DFT results

Crystal & Space group & System & Method & Remark & Result \\
\hline
(2×1)-reconstructed Si(100) surface with each dimer atom capped by a single H & - & etch step (*Si)2(*SiH)SiH + NF2(g) → (*Si)2(*SiH)Si• + NHF2(g) (NF2• taking H), simulation box with 1.18 nm² in-plane area & HSE06-D3(BJ)//r²SCAN+rVV10 & not checked against measurements & adsorption energy before reaction (negative if bound) -0.10 eV; reaction energy (from the separated reactants to the separated products) 0.14 eV; reaction energy (from the separated reactants to the adsorbed products, before desorption) -0.06 eV; desorption energy of the gaseous product 0.20 eV \\
amorphous In-Ga-Zn-O (In:Ga:Zn = 1:1:4) & - & Ga atom (with a share of the trapped electrons; neighbours O at 1.86, 1.88 and 1.93 Å; nearest metal Zn at 2.65 Å; 1.47 Å from the defect) at an O vacancy (charge 0; the missing O was bonded to 1 Ga and 2 Zn; nearest metals Ga at 1.5 Å, Zn at 1.7 Å, Zn at 1.7 Å, Zn at 3.4 Å and Zn at 3.4 Å) & r²SCAN ΔSCF & not checked against measurements; a learned potential made the glass & core-level Ga 2p binding-energy shift (relative to its element's mean in the defect-free film) 0.00 eV \\
amorphous In-Ga-Zn-O (In:Ga:Zn = 2:3:1) & - & Ga atom (bonded to 5 O at 1.85 to 1.99 Å), defect-free quenched configuration #2 & HSE06 on r²SCAN geometries & such values missed their lab check; a learned potential made the glass & quadrupole coupling C_Q of ⁷¹Ga -6.9 MHz \\
rutile tin(IV) oxide & - & V$_\text{O}$-V$_\text{Sn}$, lowest-energy configuration for each charge state & DFT-HSE06 & not checked against measurements & relaxation volume (charge -1, Fermi level at the valence band top) 6.7 Å³; relaxation volume (charge -1, Fermi level at the conduction band bottom) -2.1 Å³ \\
wurtzite ZnO & P63mc & interstitial N, charge +1, spin 1, about Cs symmetry, nucleus: Zn with 3 O at 1.92 to 1.93 Å and 1 N at 2.07 Å, 2.07 Å from the atom with the most spin, mean of 2 alike & DD-PBE0 on HSE06 geometries & - & quadrupole coupling eQVzz/h of ⁶⁷Zn 37.2 MHz; net spin on the atom (in its Voronoi cell) 0.050 electrons \\
GaN (gallium mononitride) & - & Si$_\text{N}$, M$_{tot}$ = 0 μ_B at q = +3, M$_{tot}$ = 1 μ_B at q = +2 & DFT-r2SCAN & it has rearranged away from the named sites; one charge is never the lowest (negative U); the same atoms are lower as another defect & mass-weighted displacement ΔQ between the charge states (+3/+2) 2.82 amu^½ Å; largest displacement of an atom between the charge states (+3/+2) 0.19 Å \\
gaseous W(OMe) & - & name: methoxotungsten & ωB97X-D3(BJ) & a ground state's spin is unsure & W-O distance 1.829 Å \\
SiH$_{2}$F* dissociation to SiHF* + H* on the CoSi(100) surface exposing both Co and Si & - & - & harmonic transition-state theory on rev-vdW-DF2 & this method missed its lab check on barriers & log10 of the forward rate constant in s⁻¹ (200 °C) 10.6; log10 of the forward rate constant in s⁻¹ (300 °C) 11.1; log10 of the forward rate constant in s⁻¹ (400 °C) 11.4; log10 of the backward rate constant in s⁻¹ (300 °C, per site at unit coverages) 13.0 \\
the reaction AlH(acac)* → AlH* + acac* on Rh(111) & - & acac: acetylacetonate & rev-vdW-DF2 & this method missed its lab check & activation barrier from the adsorbed reactant 1.68 eV \\
dissociative ionization of gaseous CF$_{3}$CH$_{2}$I into CF$_{3}$CHI + H⁺ + 2 e⁻ by electron impact & - & parent molecule: 1,1,1-trifluoro-2-iodoethane & CCSD(T)//ωB97X-D3(BJ) & - & thermochemical threshold energy at 0 K 17.87 eV \\
Ge1 Si3 & P$\bar{4}$m2, tetragonal & Ag$_\text{Ge}$, alloy with ordered site occupancies & r²SCAN with HSE06 band edges & less sure for a partly filled d or f shell; this method missed its lab check & transition level above valence band (0/-1) 0.63 eV; transition level below conduction band (0/-1) 0.30 eV \\
melt-quenched amorphous InGaZnO$_{4}$ (quench rate 270 K/ps) & - & O atom (bonded to 2 In and 1 Ga; 3.09 Å from the defect) at an O vacancy holding one H (charge -1; as H on metal; the missing O was bonded to 2 In and 1 Zn; nearest metals In at 1.9 Å, In at 2.0 Å, In at 2.6 Å, Ga at 3.2 Å and Ga at 3.3 Å) & DFT-r2SCAN & such values missed their lab check; a learned potential made the glass; metals trap two of the electrons, and in HSE06 such forms are almost never as stable as charge +1; includes a lasting rearrangement of the glass & quadrupole coupling C_Q of ¹⁷O 4.91 MHz; field-gradient asymmetry η 0.55 \\
Cu (copper) & Fm$\bar{3}$m, cubic & cleavage along a (111) plane doped with V at Cu sites, V coverage 4.52 atoms nm⁻² or 1 per 4 primitive 1×1 cells, no net cell charge, cleavage through a 2.06 Å interlayer gap & DFT-r2SCAN & this method missed its lab check & change in the relaxed work of separation per V atom (its segregation energy from the crystal to the new surface, negative if it embrittles) 0.05 eV; relative change in the relaxed work of separation (from the pure crystal's) 1.2 % \\
the reaction SiHN(CH3)2* → SiN(CH3)2* + H* on Si-terminated IrSi(011) (axes b < a < c) & - & - & r²SCAN+rVV10//rev-vdW-DF2 & the same calculation in rev-vdW-DF2 missed its lab check; the saddle has no imaginary mode on a rigid slab & activation barrier from the adsorbed reactant 1.16 eV \\
InN (indium mononitride) & - & H$_\text{N}$, net charge +2 e & DFT-PBEsol & the host's gap nearly or wholly closes in this functional; rough, as an atom is too loosely held to be harmonic & on-site force constant of H (softest direction) 1.1 eV/Å²; on-site force constant of H (intermediate direction) 1.1 eV/Å²; on-site force constant of H (stiffest direction) 1.2 eV/Å² \\
monoclinic HfO2 & P21/c & Ti on Hf's site next to interstitial H, in its lowest form at each charge & DFT-r2SCAN & the pair may not be bound; not checked against measurements & relaxation volume (charge -2, Fermi level at the valence band top) 3.7 Å³; relaxation volume (charge -2, Fermi level at the conduction band bottom) 2.0 Å³ \\
hexagonal boron nitride & - & B$_\text{N}$-H$_\text{i}$, at the measured lattice, charge -1, Cs symmetry, atom: the defect's H, with 2 B as neighbours & DFT-r2SCAN & - & on-site force constant (stiffest axis, with all other atoms held) 21.8 eV/Å²; on-site force constant (middle axis, with all other atoms held) 2.95 eV/Å²; on-site force constant (softest axis, with all other atoms held) 2.11 eV/Å²; harmonic zero-point energy with H less that with D 72 meV \\
dual cation-doped m-ZrO$_{2}$ (P21/c) with Y on 12.5% and Ge on 6.25% of cation sites and charge-compensating vacancies on 3.12% of O sites & - & zero pressure, one Zr$_{26}$Y$_{4}$Ge$_{2}$O$_{62}$ SQS & r²SCAN+rVV10 & - & mean static permittivity (at fixed strain) 18.8; lowest principal static permittivity (at fixed strain) 16.5; middle principal static permittivity (at fixed strain) 19.2; highest principal static permittivity (at fixed strain) 20.7 \\
dissociation of CH$_{3}$CH$_{2}$CH$_{3}$* into CH$_{3}$CH$_{2}$CH$_{2}$* and H* on the Si-terminated TiSi(210) surface (lattice parameters b < c < a) & - & - & RPBE//rev-vdW-DF2 & the reactant is unbound in this method, so this means little & activation barrier from the adsorbed reactant 1.34 eV \\
one Na atom on free-standing pristine monolayer 1H-TaS2 & - & at the transition state for passing through & rev-vdW-DF2 & - & distance from the sheet's mid-plane 1.14 Å; Bader charge of Na 0.81 e; Hirshfeld moment of Na 0.00 μB; net spin moment 0 μB; shortest Na-S distance 2.46 Å; shortest Na-Ta distance 3.22 Å \\
α-quartz SiO2 & P3221 & Mg on Si's site next to N on O's site, charge +2, spin 1/2, about C1 symmetry, nucleus: Mg with 4 O at 1.82 to 2.14 Å, part of the defect, 2.88 Å from the atom with the most spin & DD-PBE0 on HSE06 geometries & the sign means little, as η is near 1 & quadrupole coupling eQVzz/h of ²⁵Mg 17.1 MHz \\
ZnEt2 adsorbed on a free monolayer of MoS2, with one top S in 16 missing & - & undissociated, 0.72 molecules/nm² & r²SCAN+rVV10 & - & net Bader charge on the adsorbate 0.01 e; vacuum level shift on adsorption -0.02 eV \\
fluorinated (010)-oriented beta-phase Ga$_{2}$O$_{3}$, fluorine areal density 11.6×10¹⁴ cm⁻² & - & reaction GaCl* + F* + SiCl4(g) → GaCl2* + SiFCl3(g) at a top Ga atom (originally bonded to 3 F and 2 O), periodic surface cell, 1.37 nm² in area & ωB97M-V//r²SCAN+rVV10 & not checked against measurements; a state may be metastable; the surface is metastable, as it has a lower form & reaction energy of the ligand's uptake -0.54 eV \\
native oxide of tungsten, modeled as amorphous WO$_{3}$ with 4.1 OH per nm² & - & MoCl5 adsorbed on a full inhibitor layer of butylphosphonic acid (bound by BuPO3H2 + OH* → PC4H10O3* + H2O; 1.4 per nm²), less one molecule per cell,, 1.46 nm² supercell, gas pressure 10 Pa & transition-state theory on r²SCAN+rVV10 & not checked against measurements; one patch of a glass that a learned potential made; with estimated vibrations & log10 of the equilibrium fractional coverage by the intact molecule, ignoring reactions (400 °C) -6.3 \\